Simulation summary

Task: estimate the r2SCAN molecular dynamics result for the recoil ejection of O from the surface of bare tetragonal SrTiO3(001), SrO-ended (kick along the outward normal to the O atom, which has 1 O-Ti and 4 O-Sr bonds to the surface and is outermost, 1.21 nm² cell at 0 K, one trajectory after a recoil of 10.05 eV) (remark: the fragment may still share charge with the slab where its flight was stopped).
Answer: site-projected magnetic moment of the O (atomic spheres) at 45.57 fs 0.95 Bohr magnetons and site-projected magnetic moment of the O (atomic spheres) at 53.79 fs 0.99 Bohr magnetons